Calculations on Ni₇(TeO₃)₆Cl₂ (R3̄) with r2SCAN+U yield an absolute value of the spin moment μS at the Ni site (SOC included) of 1.68 Bohr magnetons. With r²SCAN, we obtain for Ca₂Cu₄AuAs₃ (P4̄m2) a ΔEf of -0.55 eV/atom. Calculations on C₁₁H₁₁Cl₄N₃OPd (P1̄) with r2SCAN+rVV10 shifted to the HSE06 gap yield a refractive index in the long-wavelength limit of 1.90, an electronic dielectric constant of 3.61, a RI at 589 nm of 1.98, a Δn (long-wavelength limit) of 0.385, a Δn(589 nm) of 0.430 and an Abbe value of 12. Calculations on C₁₂H₁₀CuN₂O₆ (Cc) with r2SCAN+rVV10 shifted to the HSE06 gap yield a refractive index (589 nm, nearly ⊥ bc plane) of 1.63, an index of refraction along b at a wavelength of 589 nm of 1.99 and a n (λ = 589 nm, E at 9° to c) of 2.02. With r²SCAN, we obtain for VNi₄Pd₂ (P1) a saturation magnetic polarisation Js of 0.19 T and a degree of spin polarisation at the Fermi energy of -31 %. With r²SCAN, we obtain for La3Cu2Al3 (Cmcm) an elastic constant C11 of 100 GPa, an elastic constant C12 of 28.8 GPa, an elastic constant C13 of 23.5 GPa, an elastic constant C22 of 95.6 GPa, an elastic constant C23 of 28.0 GPa and an elastic constant C33 of 80.1 GPa. With r²SCAN, we obtain for ScZr2Pt9 (P4/mmm) a scandium electric field gradient (Vzz) of 0.19 ×10²¹ V/m², an asymmetry parameter η of the Sc EFG tensor of 0.00, a modulus of the scandium nuclear quadrupole coupling e²Qq/h of 1.00 MHz and a highest pure quadrupole resonance frequency of scandium of 0.215 MHz. With r²SCAN, we obtain for LaPd8Cu4 (I4/mmm) a spectral width of the indefinite-permittivity range of 0.00 eV and an average interband contribution to Im(ε) in the 800–2500 nm range of 38. Calculations on ScZrIn (P6₃/mmc) with r²SCAN yield a ρ × λ (worst axis) of 54.7 ×10⁻¹⁶ Ω m². With r²SCAN, we obtain for RaReN₃ (C2/c) an average Bader charge of Ra of 1.62 e, an average Bader charge of Re of 2.27 e and an average Bader charge of N of -1.30 e. Calculations on YAuGa₂ (Cmcm) with r²SCAN yield a N_4d(EF) of Y in states/(eV·Y atom) of 0.58, a N_5d(EF) of Au in states/(eV·Au atom) of 0.13, a N_4s(EF) of Ga in states/(eV·Ga atom) of 0.064 and a N_4p(EF) of Ga in states/(eV·Ga atom) of 0.23. Calculations on La2SiTe (R-3m) with r2SCAN+rVV10 yield a real part ε1 of the complex permittivity for 633 nm light of 6.3 and an optical dielectric constant (imaginary part, 633 nm) of 6.7.